DFT results

| Crystal | Space group | Case | Method | Result |
|---|---|---|---|---|
| cubic boron nitride | F-43m, #216 | Sr replacing B | r2SCAN | net atomic charge of Sr from Bader analysis, defect charge state -1 1.30 e |
| monoclinic YAl3N4 | Cm, #8 | Sr replacing Y, chemically ordered alloy | r2SCAN | net atomic charge of Sr from Bader analysis, defect charge state +1 1.38 e; net atomic charge of Sr from Bader analysis, defect charge state -1 1.37 e |